DFT results

harmonic free energies on r2SCAN+rVV10//rev-vdW-DF2 run on an adlayer of NH3 on Al/Cu-terminated θ-CuAl2(101), 1.41 nm² cell (remark: not checked against measurements; rough, and ignores reactions) finished: equilibrium coverage at 200 °C and 10 Pa NH3 = 0.0 per nm², equilibrium coverage at 300 °C and 10 Pa NH3 = 0.0 per nm², equilibrium coverage at 400 °C and 10 Pa NH3 = 0.0 per nm²